First-principles data

formula, space group, system, theory, remark, result
Br₄Cl₄HfZr, P2, -, BEEF-vdW, doubtful, hole effective mass (harmonic mean over directions) 3.630 m_e
MgZr₂Pt intermetallic, P4mm, "point defect V(Zr) (q = 0) (13-fold site), 32-atom cell", HSE06, -, mean density of states in a window of roughly ±0.4 eV centred on EF 0.496 states/eV per atom